DFT results

monoclinic Cu2V4O11 (space group No. 12) by r2SCAN+U → shear modulus 33 GPa, Young's modulus 90 GPa